Computed values

compound, space group, system, functional, remark, result
aurivilliusite (Hg2OI), -, "2D slab, 1 layer thick", PBE+D3(BJ), doubtful: the cell's symmetry or starting geometry may have kept it from a lower structure, mean distance to the nearest neighbour 2.358 Å; height between the outermost atoms 0.273 Å
GaP, -, "lead incorporated on the gallium sublattice (PbGa), on 1 of 16 sublattice sites", r²SCAN, doubtful: it includes the strain energy of another functional's geometry, substitution energy 2.64 eV
In6PSb5(10-10) surface, P-3m1, t_film = 3.7 Å, PET-OMAD-S (machine-learned potential), -, surface energy 0.44 J/m2
AlBN2, P-4m2, "neutral aluminum vacancy (VAl), 64-atom host supercell", TPSS, -, net spin moment of the cell 1 μB; largest spin moment on one atom 0.173 μB
Pt2Sn3(0001) surface, P6_3/mmc, t_film = 13.0 Å, GGA-PBE, -, density of states within about 0.2 eV of the Fermi level 0.432 states/eV per atom
Li3Ag2F5, Immm, -, GGA-PBE, -, volume 12.1 Å³/atom
B20 NiSi, P213, "neutral H interstitial, 32-atom cell", GGA-PBEsol, -, largest shift of a host atom 0.090 Å
Sc2AlN3, Immm, "mercury incorporated on the aluminum sublattice (HgAl), biaxially strained by -1.5% in the (001) plane ({110} in cubic notation), substituted fraction 1/5", GGA-PBEsol, doubtful, net spin moment of the cell 0.300 μB; largest spin moment on one atom 0.044 μB
LaAlO3, Imma, "Bi substituting for La, 1 in 8", GGA-PBEsol, -, substitution energy 6.32 eV
TaNSe(0 0 1) surface, P2_1/c, t_film = 5.6 Å, GGA-PBEsol, -, surface energy 1.22 J/m2
HfZrNi2Sn2, R3m, "neutral nickel vacancy (VNi) (next to 1 Hf, 4 Sn and 3 Zr), 24-atom host supercell, chemical potentials taken from the elemental phases", MACE-MPA-0 (machine-learned potential), -, defect formation energy 1.87 eV
Sn2SiGeO8, P1, -, GGA-PBE, doubtful, mean distance from Ge to its 4 nearest neighbours 1.762 Å
FeBiI(1 0 0) surface, Pmn2_1, t_film = 3.7 Å, GGA-PBEsol, -, surface energy 0.49 J/m2
PtSn4(0 0 1) surface, Ccce, t_film = 9.8 Å, LDA, doubtful: it includes the strain energy of another functional's geometry, surface energy 0.91 J/m2
HfZr2N3, P-3m1, "neutral N vacancy (site 3 of 3), 36-atom cell", GGA-PBE, -, mean outward shift of the defect site's first shell of neighbours 0.065 Å; largest shift of a host atom 0.069 Å
K2Pb2Si2O7(10-10) surface, P-3, t_film = 14.9 Å, r²SCAN, -, electron affinity 1.43 eV